First-principles data

According to HSE06, the (01-12) surface plane of titanium dibromide (TiBr2) (P-3m1, No. 164) (terminated by Br over Ti, from the bulk band edges) has an E_vac − E_CBM of 2.5 eV.